{"compound": "bare TiN(100)", "system": "reaction MoCl5 → MoCl4* + Cl* at a full inhibitor layer of octylphosphonic acid (bound by OctPO3H2 → PC8H18O3* + ½ H2; 5.0 per nm²), 1.78 nm² cell, gas at 10 Pa", "method": "transition-state theory on r²SCAN+rVV10", "remark": "not checked against measurements; an unconfirmed saddle; the adsorbed precursor is ionized, so this holds only at about one per cell; with estimated vibrations", "Arrhenius Ea of the reaction from the adsorbed state at 400 °C [eV]": 0.83, "log10 A (s⁻¹), reaction from the adsorbed state, 400 °C": 10.8, "log10 k_fwd (k_fwd in s⁻¹, adsorbed reactant) at 400 °C": 4.6, "log10 of the forward rate per site in s⁻¹ at 400 °C, ignoring the reverse reaction": 0.1}
{"compound": "bare Ru(0001)", "system": "reaction HfCp2Me2 → C12H15Hf* + H* (by C-H scission; HfCp2Me2 = bis(cyclopentadienyl)dimethylhafnium) at a full inhibitor layer of trimethoxy(propyl)silane (bound by Si(nPr)(OMe)3 → SiC6H15O3* + ½ H2; 1.9 per nm²), 1.57 nm² cell, gas at 10 Pa", "method": "transition-state theory on rev-vdW-DF2//r²SCAN+rVV10", "remark": "not checked against measurements; an unconfirmed saddle; the inhibitors move aside, over an unknown barrier; with estimated vibrations", "Arrhenius Ea of the reaction from the adsorbed state at 250 °C [eV]": 1.15, "log10 k_fwd (k_fwd in s⁻¹, adsorbed reactant) at 250 °C": -0.5, "log kb (base 10, backward reaction, s⁻¹) at 250 °C": 4.7, "log10 of the reaction probability at 250 °C": -13.9}
{"compound": "a-SiO2 slab with 4.1 surface OH per nm²", "system": "reaction [C6H5O3P]H* + HfCl4 → [C6H5O3P]HfCl3* + HCl at a full inhibitor layer of phenylphosphonic acid (bound by PhPO3H2 + OH* → PC6H6O3* + H2O; 3.4 per nm²), less one molecule per cell,, 10 Pa gas pressure, 1.45 nm² cell", "method": "transition-state theory on ωB97M-V//r²SCAN+rVV10", "remark": "not checked against measurements; from a constrained structure, not a true saddle; one patch of a glass that a learned potential made; the constraint may raise the top; the products lie above the transition state; the slab has a lower form; with estimated vibrations", "Arrhenius Ea of the reaction from the adsorbed state at 250 °C [eV]": 0.29, "log10 k_fwd (k_fwd in s⁻¹, adsorbed reactant) at 250 °C": 10.4, "log10 of the reaction probability at 250 °C": 0.0}
{"compound": "amorphous Si3N4 with 4.3 NH2 and 4.3 NH per nm²", "system": "reaction C11H19O2* + H2O → Hthd + OH* at a full inhibitor layer of 2,2,6,6-tetramethyl-3,5-heptanedione (enol) (bound by Hthd + NH2* → C11H19O2* + NH3; 1.7 per nm²), 1.16 nm² cell, gas at 10 Pa", "method": "transition-state theory on ωB97M-V//r²SCAN+rVV10", "remark": "r2SCAN+rVV10 missed its lab check on layers' densities and losses; crowded by its periodic images; its edge-sharing tetrahedra may be unusually reactive; one patch of a glass that a learned potential made; the slab has a lower form", "Arrhenius Ea of the reaction from the adsorbed state at 250 °C [eV]": 1.01, "log10 k_fwd (k_fwd in s⁻¹, adsorbed reactant) at 250 °C": 1.1}
{"compound": "bare Cu(111)", "system": "reaction [C6H6N]* + SiH(NMe2)3 → NMe2* + [C6H6N]SiH(NMe2)2 (SiH(NMe2)3 = tris(dimethylamino)silane) at a full inhibitor layer of aniline (bound by aniline → C6H6N* + ½ H2; 5.4 per nm²), less one molecule per cell,, 1.48 nm² cell, gas at 10 Pa", "method": "transition-state theory on optB88-vdW//r²SCAN+rVV10", "remark": "not checked against measurements; a lower path may exist; a surface atom is drawn up, over an unknown barrier; an inhibitor lifts off the surface, over an unknown barrier; from a constrained structure, not a true saddle; with estimated vibrations", "Arrhenius Ea of the reaction from the adsorbed state at 250 °C [eV]": 3.92, "log10 k_fwd (k_fwd in s⁻¹, adsorbed reactant) at 250 °C": -25.7, "log10 of the reaction probability at 250 °C": -38.0}
{"compound": "a-HfO2 slab with 6.7 surface OH per nm²", "system": "reaction O-H* + Hf(NMe2)4 → O-Hf(NMe2)3* + HNMe2 (Hf(NMe2)4 = tetrakis(dimethylamido)hafnium) at a full inhibitor layer of pyrrole (bound by pyrrole + OH* → C4H4N* + H2O; 3.3 per nm²), less one molecule per cell,, 10 Pa gas pressure, 1.19 nm² cell", "method": "transition-state theory on HSE06-D3(BJ)//r²SCAN+rVV10", "remark": "not checked against measurements; one patch of a glass that a learned potential made; the top may be a constrained point on the way into the layer; with estimated vibrations", "Arrhenius Ea of the reaction from the adsorbed state at 250 °C [eV]": 0.34, "log10 k_fwd (k_fwd in s⁻¹, adsorbed reactant) at 250 °C": 5.6, "log kb (base 10, backward reaction, s⁻¹) at 250 °C": 1.6, "log10 of the reaction probability at 250 °C": -1.1}
{"compound": "clean tungsten (110) surface", "system": "reaction [C4H9S]* + AlCl3 → Cl* + [C4H9S]AlCl2* at a full inhibitor layer of butanethiol (bound by BuSH → C4H9S* + ½ H2; 6.1 per nm²), less one molecule per cell,, 10 Pa gas pressure, 1.48 nm² cell", "method": "transition-state theory on rev-vdW-DF2//r²SCAN+rVV10", "remark": "not checked against measurements; from a constrained structure, not a true saddle; the reference layer relaxed to a lower form; the top may be a constrained point on the way into the layer; with estimated vibrations", "Arrhenius Ea of the reaction from the adsorbed state at 250 °C [eV]": 0.60, "log10 k_fwd (k_fwd in s⁻¹, adsorbed reactant) at 250 °C": 6.3, "log10 of the reaction probability at 250 °C": -6.9}
{"compound": "clean cobalt (0001) surface", "system": "reaction [C4H9O3P]H* + MoO2Cl2 → [C4H9O3P]MoOCl2(OH)* at a full inhibitor layer of butylphosphonic acid (bound by BuPO3H2 → PC4H10O3* + ½ H2; 5.4 per nm²), less one molecule per cell,, 10 Pa gas pressure, 1.47 nm² cell", "method": "transition-state theory on optB88-vdW//r²SCAN+rVV10", "remark": "not checked against measurements; from a constrained structure, not a true saddle; the top may be a constrained point on the way into the layer; with estimated vibrations", "Arrhenius Ea of the reaction from the adsorbed state at 400 °C [eV]": 0.90, "log10 k_fwd (k_fwd in s⁻¹, adsorbed reactant) at 400 °C": 5.5, "log kb (base 10, backward reaction, s⁻¹) at 400 °C": 4.3, "log10 of the forward rate per site in s⁻¹ at 400 °C, ignoring the reverse reaction": -1.1}
{"compound": "a-Al2O3 slab with 7.2 surface OH per nm²", "system": "reaction O-H* + WOCl4 → O-WOCl3* + HCl at a full inhibitor layer of (dimethylamino)trimethylsilane (bound by SiMe3(NMe2) + H* → SiC3H9* + C2H7N; 2.7 per nm²), 10 Pa gas pressure, 1.11 nm² cell", "method": "transition-state theory on optB88-vdW//r²SCAN+rVV10", "remark": "not checked against measurements; one patch of a glass that a learned potential made; the slab has a lower form; with estimated vibrations", "Arrhenius Ea of the reaction from the adsorbed state at 400 °C [eV]": 1.17, "log10 k_fwd (k_fwd in s⁻¹, adsorbed reactant) at 400 °C": 3.2, "log kb (base 10, backward reaction, s⁻¹) at 400 °C": 10.0, "log10 of the reaction probability at 400 °C": -8.0}
{"compound": "Si(110), with one H on each top Si atom", "system": "reaction Ge2H6 → GeH2(GeH3)* + H* (opening one of the surface's Si-Si bonds), 1.25 nm² cell, gas at 10 Pa", "method": "transition-state theory on optB88-vdW//r²SCAN+rVV10", "remark": "r2SCAN+rVV10 missed its lab check on sticking probabilities; a higher saddle may lie on the way; other bonds change too", "Arrhenius Ea of the reaction from the adsorbed state at 250 °C [eV]": 2.27, "log10 k_fwd (k_fwd in s⁻¹, adsorbed reactant) at 250 °C": -9.9, "log kb (base 10, backward reaction, s⁻¹) at 250 °C": -0.5, "log10 of the forward rate per site in s⁻¹ at 250 °C, ignoring the reverse reaction": -18.6}
{"compound": "monoclinic ZrO2(-111), hydroxylated (4.5 bridging OH per nm²)", "system": "reaction O-H* + HfCl4 → O-HfCl3* + HCl at a full inhibitor layer of acetic acid (bound by AcOH + OH* → C2H3O2* + H2O; 4.5 per nm²), less one molecule per cell,, 10 Pa gas pressure, 1.33 nm² cell", "method": "transition-state theory on rev-vdW-DF2//r²SCAN+rVV10", "remark": "not checked against measurements; with estimated vibrations", "Arrhenius Ea of the reaction from the adsorbed state at 250 °C [eV]": 0.67, "log10 k_fwd (k_fwd in s⁻¹, adsorbed reactant) at 250 °C": 6.7, "log kb (base 10, backward reaction, s⁻¹) at 250 °C": 10.3, "Arrhenius activation energy of the gaseous product's desorption step, 250 °C [eV]": 0.51, "log10(k_des/s⁻¹) of the gaseous product at 250 °C": 10.2, "log10 of the reaction probability at 250 °C": 0.0}